Computed values

clean Al(111), Cl atom (bonded to Zr; one of 2 alike) of intact adsorbed ZrCl4, coverage 0.91 × 10¹⁴ cm⁻²
functional: r2SCAN+rVV10
d_Cl-Zr: 2.39 Å
perpendicular height above the outermost heavy atom of the adsorbate-free substrate: 3.5 Å